DFT results

formula, space group, case, method, remark, result
Cu₄NbMg, F4̄3m, -, GGA-PBEsol, -, DOS within ~0.2 eV of EF 0.814 states/eV per atom
LiCa2AgCl6, R3, -1% biaxial strain in the (0001) plane, rSCAN, -, electron effective mass 0.52 m_e
GaIn₄Au₃Ba₂, P4̄m2, -0.5% biaxial strain in the (100) plane, GGA-PBEsol, -, theoretical VBM–CBM gap 0.0 eV
Li2CsAsI6, R-3, -, MACE-MPA-0 (machine-learned potential), without LO-TO splitting, highest Γ-point phonon frequency 222 cm^-1
MgNi₇, Fm3̄m, "+1% biaxial strain in the (001) plane, other dimensions held", WC, doubtful, net magnetic moment μ 0.4 μB/atom
C4H5F2NO2, P21/c, -, HSE06+D3(BJ), -, theoretical smallest valence-to-conduction band gap at the same k-point 7.269 eV
Mn₂Cd₂SeTe₃, P3m1, on the lattice of Cd2Zn2SeTe3, HSE, -, theoretical VBM–CBM gap 1.5 eV
Cd₂SeTe, P4̄m2, "+3% uniaxial strain along [100], other dimensions held", r²SCAN, -, "harmonic mean of the directional hole effective masses 0.208 m_e; E_strained − E_unstrained 5.423 meV per atom; uniaxial stress (+ tensile, − compressive) 2.016 GPa"
RhAuO₂, R3̄m, -, r²SCAN, -, photon energy at which the absorption coefficient reaches 10 μm⁻¹ 1.540 eV; reflectance (589 nm) 41.38 %; refractive index n (λ = 589 nm) 3.590; Im(ñ) at 589 nm 1.852; Im(ñ) at 193 nm 1.198
Pt₃TiS₈, P3̄m1, -, r2SCAN+D3(BJ), -, cell volume per atom 19 A^3/atom
Ti2AlC MAX phase, P63/mmc, -3% uniaxial strain along [1-100], GGA-PBEsol, -, cell volume per atom 13 A^3/atom
MoPbO₄, I4₁/amd, on the lattice of BaMoO4, r2SCAN-L, -, theoretical smallest valence-to-conduction band gap at the same k-point 3.482 eV
La₄PTe₂Se, P2/m, -, DFT-LDA, -, DOS within ~0.2 eV of EF 0.498 states/eV per atom
Co₃Fe₂Mn₂, R3m, -, MEAM (force field), -, cell volume per atom 12 A^3/atom
WIn₆O₁₂, R3̄, -0.75% biaxial strain in the (11-20) plane, CAM-B3LYP, -, theoretical VBM–CBM gap 6.9 eV
FeRb₂F₅, P4/mmm, -3% uniaxial strain along [001], GGA-PBEsol, -, net magnetic moment μ 0.0 μB/atom